| Crystal | System | Method | Remark | Result |
|---|---|---|---|---|
| sublimation Al2(tBu)2(NEtMe)2Cl2(s) → Al2(tBu)2(NEtMe)2Cl2(g) | molecular crystal, space group P-421c, 4 formula units per primitive cell | r2SCAN-D4//rev-vdW-DF2 | the same calculation in rev-vdW-DF2 missed its lab check on differences between like compounds | E_sub (no ZPE or thermal corrections) 109.0 kJ mol⁻¹; Δ_subH at 298 K (approximated by static Δ_subE − 2RT) 104.0 kJ mol⁻¹; D4 dispersion contribution to the static sublimation energy 68.7 kJ mol⁻¹ |
| solid Si3O3Cl6 (SMILES Cl[Si]1(Cl)O[Si](Cl)(Cl)O[Si](Cl)(Cl)O1) | molecular crystal, space group P-1, 2 formula units per primitive cell | r2SCAN+rVV10//rev-vdW-DF2 | the same calculation in rev-vdW-DF2 missed its lab check on differences between like compounds | E_sub (no ZPE or thermal corrections) 82.6 kJ mol⁻¹; enthalpy of sublimation at 298 K 77.9 kJ mol⁻¹ |
| solid Mo(C9H14Si)(CO)3 (C9H14Si has SMILES C[Si](C)(C)c1ccccc1) | molecular crystal, space group P-1, 2 formula units per primitive cell | r2SCAN+rVV10//rev-vdW-DF2 | the same calculation in rev-vdW-DF2 missed its lab check on differences between like compounds | E_sub (no ZPE or thermal corrections) 124.1 kJ mol⁻¹; Δ_subH at 298 K (approximated by static Δ_subE − 2RT) 119.1 kJ mol⁻¹ |
| solid Ru(cod)(C7H5F3) (C7H5F3 has SMILES FC(F)(F)c1ccccc1) | molecular crystal, space group P212121, 4 formula units per primitive cell | r2SCAN+rVV10//rev-vdW-DF2 | the same calculation in rev-vdW-DF2 missed its lab check on differences between like compounds | E_sub (no ZPE or thermal corrections) 119.6 kJ mol⁻¹; Δ_subH at 298 K (approximated by static Δ_subE − 2RT) 114.7 kJ mol⁻¹ |
| solid Zn(Me)2 | molecular crystal, space group P21/c, 4 formula units per primitive cell | r2SCAN-D4//rev-vdW-DF2 | the same calculation in rev-vdW-DF2 missed its lab check on differences between like compounds | E_sub (no ZPE or thermal corrections) 49.8 kJ mol⁻¹; enthalpy of sublimation at 298 K 44.5 kJ mol⁻¹; D4 dispersion contribution to the static sublimation energy 20.5 kJ mol⁻¹ |
| solid Ta(C8H5F3NO)(OiPr)4 (C8H5F3NO has SMILES [O-]C(=Cc1ccccn1)C(F)(F)F) | molecular crystal, space group P21/c, 4 formula units per primitive cell, hypothetical packing copied from the Nb analogue | rev-vdW-DF2 | this method missed its lab check on differences between like compounds; this functional's sublimation energies depend on the pseudopotentials | E_sub (no ZPE or thermal corrections) 141.9 kJ mol⁻¹; Δ_subH at 298 K (approximated by static Δ_subE − 2RT) 137.0 kJ mol⁻¹; energy cost of breaking up the lattice into free molecules without geometry relaxation 150.8 kJ mol⁻¹; ΔE_intra (crystal conformation → relaxed gas-phase conformation) -8.8 kJ mol⁻¹ |
| sublimation 1/2 In2(mmp)2(Me)4(s) → InC7H17O2(g) | molecular crystal, space group P21/c, 2 formula units per primitive cell | PBE0-D4//rev-vdW-DF2 | the same calculation in rev-vdW-DF2 missed its lab check on differences between like compounds | E_sub (no ZPE or thermal corrections) 141.9 kJ mol⁻¹; Δ_subH at 298 K (approximated by static Δ_subE − 2RT) 136.9 kJ mol⁻¹ |
| the sublimation Zn2(C7H12NS2)4(s) → Zn2(C7H12NS2)4(g) (C7H12NS2 has SMILES S=C([S-])N1CCCCCC1) | molecular crystal, space group P21/c, 2 formula units per primitive cell | r2SCAN+rVV10//rev-vdW-DF2 | the same calculation in rev-vdW-DF2 missed its lab check on differences between like compounds | E_sub (no ZPE or thermal corrections) 298.6 kJ mol⁻¹; Δ_subH at 298 K (approximated by static Δ_subE − 2RT) 293.7 kJ mol⁻¹ |
| sublimation Ag2(thd)2(PEt3)2(s) → Ag2(thd)2(PEt3)2(g) | molecular crystal, space group P-1, 2 formula units per primitive cell | r2SCAN+rVV10//rev-vdW-DF2 | the same calculation in rev-vdW-DF2 missed its lab check on differences between like compounds | E_sub (no ZPE or thermal corrections) 204.3 kJ mol⁻¹; Δ_subH at 298 K (approximated by static Δ_subE − 2RT) 199.3 kJ mol⁻¹ |
| sublimation Cu2(C15H28N3)2(s) → Cu2(C15H28N3)2(g) (C15H28N3 has SMILES CN(C)C(=NC1CCCCC1)[N-]C1CCCCC1) | molecular crystal, space group P-1, 2 formula units per primitive cell | rev-vdW-DF2 | this method missed its lab check on differences between like compounds; this functional's sublimation energies depend on the pseudopotentials | E_sub (no ZPE or thermal corrections) 193.6 kJ mol⁻¹; Δ_subH at 298 K (approximated by static Δ_subE − 2RT) 188.7 kJ mol⁻¹; energy cost of breaking up the lattice into free molecules without geometry relaxation 203.5 kJ mol⁻¹; ΔE_intra (crystal conformation → relaxed gas-phase conformation) -9.9 kJ mol⁻¹ |
| sublimation of 2 PbBr2(s) to Pb2Br4(g) | chain structure, space group Pnma, 4 formula units per primitive cell | rev-vdW-DF2 | this method missed its lab check on differences between like compounds; this functional's sublimation energies depend on the pseudopotentials | E_sub (no ZPE or thermal corrections) 227.5 kJ mol⁻¹; enthalpy of sublimation at 298 K 222.7 kJ mol⁻¹ |
| solid Ga(hfac)(Me)2 | molecular crystal, space group I41/a, 8 formula units per primitive cell, hypothetical packing copied from the In analogue, an ordered model of a disordered crystal | r2SCAN-D4//rev-vdW-DF2 | the same calculation in rev-vdW-DF2 missed its lab check on differences between like compounds | E_sub (no ZPE or thermal corrections) 70.2 kJ mol⁻¹; Δ_subH at 298 K (approximated by static Δ_subE − 2RT) 65.3 kJ mol⁻¹; D4 dispersion contribution to the static sublimation energy 43.8 kJ mol⁻¹ |